Simulation summary

MgO, Ga-N pair (Ga_Mg–N_O), charge +1, spin 1/2, about C2v symmetry, nucleus: N with 1 Ga at 1.99 Å and 5 Mg at 2.17 to 2.22 Å, part of the defect and with the most spin; HSE06 hybrid DFT; principal component of A(¹⁴N) with the smallest absolute value: -21.1 MHz; principal component of A(¹⁴N) with the second-largest magnitude: -21.5 MHz; largest-magnitude principal value of the ¹⁴N hyperfine tensor: 87.1 MHz; core spin-polarisation contribution to the ¹⁴N Fermi contact term: -35.9 MHz
β-Si3N4, Re incorporated on the Si sublattice, charge 0, spin 1/2, about Cs symmetry, nucleus: N with 2 Si at 1.69 to 1.71 Å and 1 Re at 1.92 Å, 1.92 Å from the atom with the most spin, mean of 2 alike; HSE06 hybrid DFT; principal component of A(¹⁴N) with the smallest absolute value: -4.64 MHz; principal component of A(¹⁴N) with the second-largest magnitude: -5.03 MHz; largest-magnitude principal value of the ¹⁴N hyperfine tensor: 10.3 MHz; core spin-polarisation contribution to the ¹⁴N Fermi contact term: -4.14 MHz
BN (space group F-43m), Si-Si pair (Si_B–Si_B), charge +1, spin 1/2, about C2v symmetry, nucleus: N with 4 B at 1.57 to 1.59 Å, 2.98 Å from the atom with the most spin, mean of 2 alike; HSE06 hybrid DFT; principal component of A(¹⁴N) with the smallest absolute value: 9.19 MHz; principal component of A(¹⁴N) with the second-largest magnitude: 9.21 MHz; largest-magnitude principal value of the ¹⁴N hyperfine tensor: 9.82 MHz; core spin-polarisation contribution to the ¹⁴N Fermi contact term: 0.21 MHz
AlN, Zr-Zr pair (Zr_Al–Zr_Al), charge +1, spin 1/2, about Cs symmetry, nucleus: N with 3 Al at 1.87 to 1.89 Å and 1 Zr at 2.09 Å, 2.09 Å from the atom with the most spin, mean of 2 alike; HSE06 hybrid DFT; principal component of A(¹⁴N) with the smallest absolute value: 5.86 MHz; principal component of A(¹⁴N) with the second-largest magnitude: 5.99 MHz; largest-magnitude principal value of the ¹⁴N hyperfine tensor: 11.1 MHz; core spin-polarisation contribution to the ¹⁴N Fermi contact term: -1.30 MHz
wurtzite GaN (space group P63mc), W on Ga's site, charge +2, spin 1/2, about Cs symmetry, nucleus: N with 1 W at 1.94 Å and 3 Ga at 2.03 Å, 1.94 Å from the atom with the most spin; HSE06 hybrid DFT; principal component of A(¹⁴N) with the smallest absolute value: 2.62 MHz; principal component of A(¹⁴N) with the second-largest magnitude: -5.17 MHz; largest-magnitude principal value of the ¹⁴N hyperfine tensor: -5.67 MHz; core spin-polarisation contribution to the ¹⁴N Fermi contact term: -1.19 MHz
HfO2 (space group Pca21), N on O's site next to Zr on Hf's site, charge 0, spin 1/2, on the O site with 3 Hf at a mean 2.10 Å, about C1 symmetry, nucleus: N with 2 Hf at 2.10 to 2.18 Å and 1 Zr at 2.19 Å, part of the defect and with the most spin; HSE06 hybrid DFT (remark: the electron may be partly the host's own); principal component of A(¹⁴N) with the smallest absolute value: -18.0 MHz; principal component of A(¹⁴N) with the second-largest magnitude: -18.7 MHz; largest-magnitude principal value of the ¹⁴N hyperfine tensor: 92.5 MHz; core spin-polarisation contribution to the ¹⁴N Fermi contact term: -37.5 MHz